DFT results

- glassy Ga2O3, Ga atom (with a share of the trapped electrons; neighbours O at 1.87, 1.89 and 1.96 Å; nearest metal Ga at 2.38 Å; 2.82 Å from the defect) at interstitial H (charge -1; as a hydroxyl; nearest metals Ga at 2.4 Å, Ga at 2.4 Å, Ga at 2.8 Å, Ga at 3.0 Å and Ga at 3.3 Å): LAK on r²SCAN geometries (remark: such values missed their lab check; a learned potential made the glass; metals trap two of the electrons, and in HSE06 such forms are almost never as stable as charge +1; includes a lasting rearrangement of the glass; the sign means little, as η is near 1) gallium-71 quadrupolar coupling C_Q -29.3 MHz, η_Q 0.98
- amorphous InGaZnO4 (cooled at 3 K/ps), Ga atom (bonded to 4 O; 2.86 Å from the defect) at an O vacancy (charge 0; the missing O was bonded to 1 Ga and 2 Zn; nearest metals Ga at 1.4 Å, Zn at 1.8 Å, Zn at 1.9 Å, Ga at 2.9 Å and Ga at 3.0 Å): LAK on r²SCAN geometries (remark: such values missed their lab check; a learned potential made the glass) gallium-71 quadrupolar coupling C_Q -13.2 MHz
- amorphous oxide with a metal composition of In:Ga:Zn = 2:3:1, Ga atom (bonded to 5 O; 3.49 Å from the defect) at an O vacancy (charge 0; the missing O was bonded to 1 In and 2 Ga; nearest metals In at 1.4 Å, Ga at 2.0 Å, Ga at 2.5 Å, Zn at 3.5 Å and Ga at 3.5 Å): r²SCAN (remark: such values missed their lab check; a learned potential made the glass) gallium-71 quadrupolar coupling C_Q -20.8 MHz, η_Q 0.40
- amorphous In-Ga-Zn oxide (In:Ga:Zn = 1:4:1), Ga atom (bonded to 5 O; 3.83 Å from the defect) at interstitial H (charge -1; as a hydroxyl; nearest metals Ga at 2.4 Å, In at 2.4 Å, Ga at 2.6 Å, Ga at 2.7 Å and Ga at 3.3 Å): LAK on r²SCAN geometries (remark: such values missed their lab check; a learned potential made the glass; metals trap two of the electrons, and in HSE06 such forms are almost never as stable as charge +1; includes a lasting rearrangement of the glass) gallium-71 quadrupolar coupling C_Q 23.1 MHz
- amorphous In-Ga-Zn oxide (In:Ga:Zn = 3:1:2), Ga atom (with a share of the trapped electrons; neighbours O at 1.88, 1.94 and 2.00 Å; nearest metal Zn at 2.42 Å; 4.23 Å from the defect) at interstitial H (charge -1; as a hydroxyl; nearest metals Zn at 2.4 Å, Zn at 2.4 Å, Zn at 2.5 Å, In at 2.8 Å and In at 2.9 Å): HSE06 on r²SCAN geometries (remark: such values missed their lab check; a learned potential made the glass; metals trap two of the electrons, and in HSE06 such forms are almost never as stable as charge +1) gallium-71 quadrupolar coupling C_Q -30.0 MHz, η_Q 0.58
- amorphous GaZnO_x (Ga/Zn = 1/2), Ga atom (bonded to 4 O; 3.49 Å from the defect) at interstitial H (charge +1; as a hydroxyl; nearest metals Zn at 2.5 Å, Zn at 2.7 Å, Zn at 2.8 Å, Ga at 2.8 Å and Ga at 3.1 Å): LAK on r²SCAN geometries (remark: such values missed their lab check; a learned potential made the glass; includes a lasting rearrangement of the glass; the sign means little, as η is near 1) gallium-71 quadrupolar coupling C_Q -27.2 MHz
- amorphous oxide with a metal composition of In:Ga:Zn = 2:2:1, Ga atom (bonded to 5 O; 2.50 Å from the defect) at interstitial H (charge +1; as a hydroxyl; nearest metals Ga at 2.3 Å, Ga at 2.5 Å, Ga at 2.6 Å, In at 2.7 Å and In at 3.5 Å): r²SCAN (remark: such values missed their lab check; a learned potential made the glass; includes a lasting rearrangement of the glass) gallium-71 quadrupolar coupling C_Q -21.8 MHz, η_Q 0.47
- amorphous oxide with a metal composition of In:Ga:Zn = 10:1:1, Ga atom (bonded to 5 O; 2.47 Å from the defect) at an O vacancy holding two H (charge +2; as one H on metal and a hydroxyl; the missing O was bonded to 3 In and 1 Zn; nearest metals In at 1.9 Å, In at 2.3 Å, Zn at 2.6 Å, In at 2.8 Å and In at 3.4 Å): r²SCAN (remark: such values missed their lab check; a learned potential made the glass) gallium-71 quadrupolar coupling C_Q -14.1 MHz, η_Q 0.80
- amorphous oxide with a metal composition of In:Ga:Zn = 1:2:1, Ga atom (bonded to 4 O at 1.82 to 1.87 Å) (the lower in coupling of 2 such), defect-free, melt-quenched sample 4: HSE06 on r²SCAN geometries (remark: such values missed their lab check; a learned potential made the glass) gallium-71 quadrupolar coupling C_Q -18.3 MHz
- amorphous oxide with a metal composition of In:Ga:Zn = 2:1:2, Ga atom (bonded to 4 O; 3.28 Å from the defect) at an O vacancy holding one H (charge +1; as H on metal; the missing O was bonded to 3 In and 1 Zn; nearest metals Zn at 1.8 Å, In at 2.2 Å, In at 2.4 Å, In at 2.6 Å and In at 3.2 Å): r²SCAN (remark: such values missed their lab check; a learned potential made the glass; the sign means little, as η is near 1) gallium-71 quadrupolar coupling C_Q 16.5 MHz, η_Q 0.99
- amorphous GaZnO_x (Ga/Zn = 1/5), Ga atom (bonded to 4 O at 1.81 to 1.93 Å), defect-free, melt-quenched sample 2: HSE06 on r²SCAN geometries (remark: such values missed their lab check; a learned potential made the glass) gallium-71 quadrupolar coupling C_Q -16.1 MHz
- amorphous oxide with a metal composition of In:Ga:Zn = 1:3:2, Ga atom (bonded to 4 O; 3.01 Å from the defect) at an O vacancy holding one H (charge +1; as H on metal; the missing O was bonded to 2 In and 1 Ga; nearest metals Ga at 1.8 Å, In at 2.1 Å, In at 2.2 Å, Ga at 3.1 Å and Ga at 3.2 Å): r²SCAN (remark: such values missed their lab check; a learned potential made the glass; the sign means little, as η is near 1) gallium-71 quadrupolar coupling C_Q 20.4 MHz, η_Q 0.96